Q: What does DFT-PBEsol give for CdSn₄SSe₄ (space group Imm2, no. 44)?
A: The formation energy is -0.50 eV/atom.

Task: estimate the DFT-PBE result for Li8CoO6 (space group P63cm) (+1% uniaxial strain along [0001]) (remark: doubtful).
Answer: magnetic moment 0.07 μB/atom

Q: What does DFT-PBE give for Ba₂PbSnO₆ (space group P4/mmm, no. 123) (remark: doubtful)?
A: The density of states within about 0.2 eV of the Fermi level is 0.081 states/eV per atom.

Experiment gives AlN (P63mc) a static permittivity of 9.1 (hexagonal).
Task: estimate the RPBE+D4 result for wurtzite AlN (space group P6₃mc, no. 186).
Answer: static dielectric constant 8.4

Task: estimate the EAM (force field) result for Ti3Ag (space group Pm-3m) (-2% biaxial strain in the (001) plane).
Answer: energy relative to the unstrained cell 3.768 meV/atom and mean in-plane stress, positive in tension -1.919 GPa

Q: What does DFT-PBE give for ordered Zr₀.₅Hf₀.₅O₂ (space group P4̄m2, no. 115)?
A: The lattice constant a is 3.605 Å, the lattice constant c is 5.255 Å, the density is 8.113 g/cm³, the mean distance to the nearest neighbour is 2.072 Å, the shortest distance from Hf to its first shell of neighbours is 2.067 Å and the longest distance from Hf to its first shell of neighbours is 2.067 Å.

Q: What does PET-MAD-S 1.6 (machine-learned potential) give for ZnCd₅Te₆ (space group P31m, no. 157)?
A: The formation energy is -0.58 eV/atom.

Q: What does DFT-PBEsol give for ZrSiC2 (space group P3m1) (P3m1 order with 38% unlike pairs) (remark: doubtful: it includes the strain energy of another functional's geometry)?
A: The energy relative to the P63mc order is -30.02 meV/atom.

Task: estimate the DFT-PBE result for ErCuNiSi₂ (space group I4̄m2, no. 119).
Answer: magnetic moment 0.52 μB/atom

Q: What does DFT-PBEsol give for W2MoGeSi5 (space group Cm) (+2% biaxial strain in the (100) plane)?
A: The volume is 14.1 Å³/atom.

Task: estimate the GLLB-SC result for an ultrathin sheet of ordered Hf₀.₅Zr₀.₅SSe (+1% biaxial strain in its plane).
Answer: calculated smallest direct gap 1.813 eV

Task: estimate the SevenNet-l3i5 (machine-learned potential) result for L11 NiCu (space group R-3m).
Answer: volume 11.2 Å³/atom